{"compound": "tetragonal LaCuAlGe2", "space_group": "I-4m2", "method": "r²SCAN", "absorption of a small sphere in water (400 to 700 nm) [μm²/μm³]": 13, "absorption of a small sphere in water (700 to 1350 nm) [μm²/μm³]": 5.2}
{"compound": "orthorhombic Y2AlSe", "space_group": "Cmcm", "method": "r²SCAN", "reflectance (450 nm) [%]": 31, "reflectance (550 nm) [%]": 41, "reflectance (633 nm) [%]": 44, "reflectance (650 nm) [%]": 44}
{"compound": "trigonal SrIn2Ge2", "space_group": "P-3m1", "method": "r²SCAN", "energy of formation [eV/atom]": -0.4}
{"compound": "tetragonal TiCo2Pt", "space_group": "P4/mmm", "method": "r²SCAN", "plasma frequency [eV]": 3.79, "rms Fermi velocity [×10⁵ m/s]": 3.48, "resistivity times mean free path [×10⁻¹⁶ Ω m²]": 14.5, "lowest plasma frequency [eV]": 3.75, "highest plasma frequency [eV]": 3.81, "resistivity times mean free path along best axis [×10⁻¹⁶ Ω m²]": 13.7}
{"compound": "tetragonal Ca5AgGa4", "space_group": "P4/mmm", "method": "r²SCAN", "width of hyperbolic range [eV]": 0.00, "mean interband ε2 from 800 to 2500 nm": 22}
{"compound": "Ti3MoIr2", "space_group": "P4/mmm", "method": "r²SCAN", "width of hyperbolic range [eV]": 0.00, "mean interband ε2 from 800 to 2500 nm": 47}
{"compound": "orthorhombic CuSeCl", "space_group": "Cmce", "method": "r²SCAN+rVV10", "hole density of states mass [m_e]": 4.2, "effective density of valence states at 300 K [per cm³]": 2.2e+20, "distance to the next valence band of its spin [eV]": 0.00}
{"compound": "monoclinic AuAlS2", "space_group": "P2/c", "method": "r²SCAN", "theoretical band gap [eV]": 0.9}
{"compound": "tetragonal TaNbRhAu", "space_group": "P4mm", "method": "r²SCAN", "states at the Fermi level [per eV per atom]": 0.70}
{"compound": "rhombohedral PbNiIn2O6", "space_group": "R3", "method": "HSE06", "theoretical least direct gap [eV]": 1.67, "theoretical band gap with spin-orbit coupling [eV]": 1.68}
{"compound": "cubic Sr3Cu4Al4", "space_group": "I-43m", "method": "r²SCAN", "unscreened plasma energy of free electrons [eV]": 2.58, "lowest plasmon [eV]": 11.18, "plasmonic quality −ε1/ε2 at 633 nm": 0.29, "sunlight absorbed by an opaque piece [%]": 40, "daylight through a 10 nm film [%]": 26, "mean interband ε2 from 800 to 2500 nm": 38}
{"compound": "rhombohedral SrNi2RhGa4", "space_group": "R-3m", "method": "r²SCAN", "electrons per atom (filled shells, Ga 4p)": 2.3, "band centre from the Fermi level (filled shells, Ga 4p) [eV]": -3.37}
{"compound": "triclinic Gd2Ge2O7", "space_group": "P1", "method": "r²SCAN", "effective density of valence states at 300 K [per cm³]": 3.8e+20, "distance to the next valence band of its spin [eV]": 0.01, "distance to the valence top of the other spin [eV]": 0.04}
{"compound": "Mg3HfCo8", "space_group": "R3m", "method": "r²SCAN", "states at Fermi level with spin-orbit coupling [per eV per atom]": 0.82, "cohesive energy with spin-orbit coupling [eV/atom]": 4.09}
{"compound": "cubic YCu3Ni4O12", "space_group": "Im-3", "method": "HSE06", "theoretical band gap [eV]": 0.0}
{"compound": "monoclinic MgTiSiO5", "space_group": "Cc", "method": "r²SCAN", "electrons per atom (filled shells, Ti 3d)": 1.9, "band centre from the valence band top (filled shells, Ti 3d) [eV]": -3.20, "electrons per atom (filled shells, Si 3p)": 0.9, "band centre from the valence band top (filled shells, Si 3p) [eV]": -4.09, "electrons per atom (filled shells, O 2p)": 5.1, "band centre from the valence band top (filled shells, O 2p) [eV]": -2.40}